| compound | space group | functional | phonon energy at 50% accumulation of the 77 K electrical resistivity [meV] |
|---|---|---|---|
| SrRh2P2 | I4/mmm | r2SCAN meta-GGA | 9.8 |
| HfMo2 | Fd-3m | PBEsol + spin-orbit coupling | 17 |
| D019 WIr3 | - | PBEsol + spin-orbit coupling | 18 |
| BaIn4 | #139 | r2SCAN meta-GGA | 5.2 |
| Y4AsP2S | #10 | r2SCAN meta-GGA | 17 |
| SrAu2 | #74 | r2SCAN meta-GGA | 5.0 |
| Ta2C | Pnnm | PBEsol + spin-orbit coupling | 18 |
| sudburyite (PdSb) | #194 | r2SCAN meta-GGA | 7.4 |
| Sc4AgGa3 | P4/mmm | r2SCAN meta-GGA | 5.9 |
| Nd5Ir2 | #15 | r2SCAN meta-GGA | 6.8 |
| La5P4S | #71 | r2SCAN meta-GGA | 15 |
| A15 Zr3Hg | - | PBEsol + spin-orbit coupling | 16 |
| SmNi4Si | #65 | r2SCAN meta-GGA | 17 |
| hexagonal ErPdAl | - | r2SCAN meta-GGA | 10 |
| BaAuGe3 | #107 | r2SCAN meta-GGA | 11 |
| MgPd2Sb | #225 | r2SCAN meta-GGA | 5.7 |
| TiW3 | Fm-3m | r2SCAN meta-GGA | 18 |
| Tm2Ni2Sn | P4/mbm | r2SCAN meta-GGA | 11 |
| ZrAgSn2 | #129 | PBEsol + spin-orbit coupling | 13 |
| Pd5HgAs | #123 | r2SCAN meta-GGA | 11 |
| NbPd2 | Immm | r2SCAN meta-GGA | 16 |
| Dy3Cu4Ge4 | #71 | r2SCAN meta-GGA | 12 |
| Sr2Pd2Al | #43 | r2SCAN meta-GGA | 9.9 |
| Hf6Al2N | Fm-3m | PBEsol + spin-orbit coupling | 12 |